First-principles data

With r2SCAN, we obtain for intermetallic Pd12PtAu3 (space group No. 123) a fractional change in magnetic moment per fractional change in volume of 2.23 and a B of 180 GPa.
With r2SCAN, we obtain for Cu3NbP4O16 (space group No. 6) a fractional change in magnetic moment per fractional change in volume of 0.04 and a B of 47.2 GPa.
Calculations on EuSn3 (space group Pm-3m) with r2SCAN yield a fractional change in magnetic moment per fractional change in volume of 0.03 and a B of 51.2 GPa.
With r2SCAN, we obtain for intermetallic Mn9Co7 (space group No. 221) a fractional change in magnetic moment per fractional change in volume of 0.51 and a B of 170 GPa.
With r2SCAN, we obtain for intermetallic Zr4TiZn3 (space group No. 123) a fractional change in magnetic moment per fractional change in volume of 0.87 and a B of 107 GPa.
With r2SCAN, we obtain for intermetallic HfWCr (space group No. 74) a fractional change in magnetic moment per fractional change in volume of 11.8 and a B of 171 GPa.
With r²SCAN+U, we obtain for LiFe(AsO4)(OH) (space group P-1) a fractional change in magnetic moment per fractional change in volume of 0.03 and a B of 81.2 GPa.
Calculations on intermetallic V5Mo4Au (space group No. 123) with r2SCAN yield a fractional change in magnetic moment per fractional change in volume of 3.15 and a B of 212 GPa.
Calculations on MgFeB4 (space group Pbam) with r2SCAN yield a fractional change in magnetic moment per fractional change in volume of 2.02 and a B of 204 GPa.
Calculations on intermetallic Ti3RhPtIn3 (space group No. 174) with r2SCAN yield a fractional change in magnetic moment per fractional change in volume of 2.37 and a B of 133 GPa.
Calculations on Ti2TaPt3 (space group Imma) with r2SCAN yield a fractional change in magnetic moment per fractional change in volume of 2.38 and a B of 224 GPa.
With r2SCAN, we obtain for Fe2VTe4 (space group C2/m) a fractional change in magnetic moment per fractional change in volume of 0.19.
With r2SCAN, we obtain for the manganese cobalt boride MnCoB (space group No. 51) a fractional change in magnetic moment per fractional change in volume of 0.70 and a B of 233 GPa.
Calculations on the yttrium manganese telluride Y6MnTe2 (space group No. 189) with r²SCAN+rVV10 yield a fractional change in magnetic moment per fractional change in volume of 0.40 and a B of 56.5 GPa.
With r2SCAN, we obtain for intermetallic Y4Fe2Ga5 (space group No. 10) a fractional change in magnetic moment per fractional change in volume of 0.77 and a B of 71.4 GPa.
Calculations on Mo6Co7 (space group R-3m) with r2SCAN yield a fractional change in magnetic moment per fractional change in volume of 1.81 and a B of 238 GPa.